Simulation summary

Q: What does ωB97X-D3(BJ) give for an intermediate of the gas-phase ligand exchange Pt(CH3)2(cod) + SiH(CH3)3 → PtH(CH3)(cod) + Si(CH3)4 (singlet, whose only reacting bonds are the old Pt-C and the new Pt-H; cod: 1,5-cyclooctadiene)?
A: The platinum–carbon distance for the bond that the reaction cleaves is 2.16 angstrom, the Mayer bond order of the reaction's scissile Pt–C bond is 0.86, the silicon–hydrogen distance for the bond that the reaction cleaves is 2.69 angstrom, the Mayer bond order of the reaction's scissile Si–H bond is 0.05, the Pt–H separation for the bond created by the reaction is 1.61 angstrom and the MBO of the Pt–H bond that forms in the reaction is 0.76.

Q: What does ωB97X-D3(BJ) give for the gas-phase protolysis PtH(CH3)(cod) + H2 → PtH2(cod) + CH4 (cod: 1,5-cyclooctadiene)?
A: The first reactant's reacting Pt–C bond length is 2.06 angstrom, the Pt–C Mayer bond order in the first reactant (reacting bond) is 0.91, the Hirshfeld charge q_Pt in reactant 1 is 0.27 e, the r_H–H (reacting bond, reactant 2) is 0.76 angstrom and the Mayer bond order for the H-H bond of the second reactant that undergoes reaction is 1.00.